Computed values

LAK on r2SCAN geometries gives a Zn atom (bonded to 4 O; 3.79 Å from the defect) at interstitial H (charge +1; as a hydroxyl; nearest metals Zn at 2.4 Å, Zn at 2.5 Å, Zn at 2.5 Å, In at 2.7 Å and Ga at 2.9 Å) in InGaZnO4 with an amorphous structure (remark: such values missed their lab check; a learned potential made the glass; the sign means little, as η is near 1) a C_Q (e²qQ/h) of ⁶⁷Zn of 24.4 MHz.